First-principles data

PBEsol gives a coherent, periodic multilayer of rock-salt-type MgO and BeO with layers parallel to (111) (period of 5 + 1 cation planes, relaxed to zero stress) (remark: not checked against measurements) a formation energy from 0.833 MgO (rock salt) + 0.167 BeO (wurtzite) of 143.1 meV per formula unit.
r²SCAN+rVV10 predicts that a coherent, periodic multilayer of rock-salt-type MgO and BeO with layers parallel to (001) (period of 5 + 1 cation planes, relaxed to zero stress) (remark: not checked against measurements) has a formation energy from 0.833 MgO (rock salt) + 0.167 BeO (wurtzite) of 201.0 meV per formula unit.